Calculated properties

1. amorphous In2O3, O atom (bonded to 3 In; 2.31 Å from the defect) at interstitial H (charge -1; as H on metal; nearest metals In at 1.8 Å, In at 1.9 Å, In at 2.8 Å, In at 2.9 Å and In at 3.5 Å): r²SCAN (remark: such values missed their lab check; a learned potential made the glass; usually not the lowest form at this charge) quadrupole coupling C_Q of ¹⁷O 4.70 MHz, field-gradient asymmetry η 0.66
2. underdense amorphous InGaZnO4 of density 4.75 g/cm³, O atom (bonded to 1 In, 1 Ga and 1 Zn; to 2 In, 1 Ga and 1 Zn without the defect; 2.85 Å from the defect) at an O vacancy (charge +2; the missing O was bonded to 1 In, 1 Ga and 2 Zn; nearest metals Zn at 2.0 Å, Ga at 2.1 Å, Zn at 2.1 Å, In at 2.9 Å and Zn at 3.1 Å): r²SCAN (remark: such values missed their lab check; a learned potential made the glass) quadrupole coupling C_Q of ¹⁷O 4.82 MHz, field-gradient asymmetry η 0.67
3. amorphous In-Zn-O with In:Zn = 1:3, O atom (bonded to 3 In and 1 Zn; 2.77 Å from the defect) at interstitial H (charge +1; as a hydroxyl; nearest metals Zn at 2.4 Å, Zn at 2.5 Å, Zn at 2.5 Å, Zn at 2.5 Å and In at 2.6 Å): LAK on r2SCAN geometries (remark: such values missed their lab check; a learned potential made the glass) quadrupole coupling C_Q of ¹⁷O -2.17 MHz
4. amorphous Ga-Zn oxide (Ga:Zn = 1:2), O atom (bonded to 2 Ga and 2 Zn at 1.87 to 2.38 Å), defect-free, quenched sample 2: r²SCAN (remark: such values missed their lab check; a learned potential made the glass) quadrupole coupling C_Q of ¹⁷O 3.75 MHz, field-gradient asymmetry η 0.34